DFT results

CuGeO₃ [R3c] by DFT-PBEsol → density of states within about 0.2 eV of the Fermi energy 0.430 states/eV per atom, spin polarization near E_F -95.00 %, maximum local spin moment 0.619 Bohr magnetons
ordered WSe₀.₅Te₁.₅ [Pm], +0.75% biaxial strain in the (001) plane by r2SCAN+D3(BJ) → unit-cell parameter a 6.304 Å, b 3.456 Å, c 7.011 Å, ρ 9.018 g cm⁻³, mean nearest-neighbour distance 2.655 Å, smallest first-neighbour distance of tungsten 2.518 Å
CH₃Cl₃Sn [Pnma] by r2SCAN+D3(BJ) → calculated band-gap energy 4.27 eV
ErAuAg4 [F-43m] by DFT-r2SCAN (remark: not the ground state) → E_form -0.19 eV per atom
Ti-Ag compound TiAg [Pm3̄m] by PET-OMat-S (machine-learned potential) → bulk modulus K 105 GPa
PtPdLiGa [P4mm] by DFT-PBEsol (remark: without LO-TO splitting) → highest-frequency Γ mode without LO–TO splitting 442 cm^-1
CdI2-type SiS2 [P-3m1] by r2SCAN+D3(BJ) → calculated minimum direct band gap 2.348 eV
ordered NaSbTe₀.₅Se₁.₅ [P1] by DFT (LDA) (remark: doubtful: it includes the strain energy of another functional's geometry) → E_form -0.57 eV per atom